First-principles data

When Mn₂RuSn intermetallic (space group No. 216) (up-down-up-down spin configuration) is calculated with DFT-r2SCAN, the total magnetic moment per atom is 0.00 μB/atom. When the iron nickel boride Fe₂NiB (space group No. 82) (under uniaxial strain of +1% in the [001] direction) is calculated with r2SCAN+rVV10, the total magnetic moment per atom is 1.39 μB/atom.